Compound & Space group & Method & Result \\
\hline
Mg3PdCu2In3 & #189 & DFT (r2SCAN) & average Bader charge of Mg 1.55 e; average Bader charge of Pd -2.01 e; average Bader charge of Cu -0.71 e; average Bader charge of In -0.41 e \\
C13H24N2O & #13 & r²SCAN+rVV10 & average Bader charge of C 0.23 e; average Bader charge of H 0.04 e; average Bader charge of O -1.30 e; average Bader charge of N -1.30 e \\
forsterite (magnesium orthosilicate) & #62 & DFT (r2SCAN) & average Bader charge of Mg 1.77 e; average Bader charge of Si 3.30 e; average Bader charge of O -1.71 e \\
Sc8CuGa2 & #12 & DFT (r2SCAN) & average Bader charge of Sc 1.08 e; average Bader charge of Cu -2.97 e; average Bader charge of Ga -2.70 e \\
Ba3SbO & #63 & r²SCAN+rVV10 & average Bader charge of Ba 1.11 e; average Bader charge of Sb -1.86 e; average Bader charge of O -1.48 e \\
BaPdSi3 & #107 & DFT (r2SCAN) & average Bader charge of Ba 1.23 e; average Bader charge of Pd -0.94 e; average Bader charge of Si -0.10 e \\
Cs4SiS4 & P42/nmc & r²SCAN+rVV10 & average Bader charge of Cs 0.80 e; average Bader charge of Si 2.65 e; average Bader charge of S -1.46 e \\
Sc8Sb & #139 & DFT (r2SCAN) & average Bader charge of Sb -2.29 e \\
Ag2In2Ga & #12 & DFT (r2SCAN) & average Bader charge of Ag -0.33 e; average Bader charge of In 0.29 e; average Bader charge of Ga 0.09 e \\
Ba3In2Sb4 & #12 & r²SCAN+rVV10 & average Bader charge of Ba 1.31 e; average Bader charge of In 0.38 e; average Bader charge of Sb -1.17 e \\
CaCd2In & #63 & DFT (r2SCAN) & average Bader charge of Ca 1.38 e; average Bader charge of Cd -0.41 e; average Bader charge of In -0.55 e \\
Er2Si2O7 & P21/c & DFT (r2SCAN) & average Bader charge of Er 2.27 e; average Bader charge of Si 3.33 e; average Bader charge of O -1.60 e \\
germanium monosulfide & #136 & DFT (r2SCAN) & average Bader charge of Ge 0.89 e; average Bader charge of S -0.89 e \\
Co2Mn3Cr3O16 & #8 & r²SCAN+U & average Bader charge of Co 1.63 e; average Bader charge of Mn 1.99 e; average Bader charge of Cr 2.07 e; average Bader charge of O -0.97 e \\
Ca2Co(CN)2 & #72 & DFT (r2SCAN) & average Bader charge of Ca 1.48 e; average Bader charge of Co 0.40 e; average Bader charge of C 0.03 e; average Bader charge of N -1.71 e \\
Zr2B & #12 & DFT (r2SCAN) & average Bader charge of Zr 0.82 e; average Bader charge of B -1.64 e \\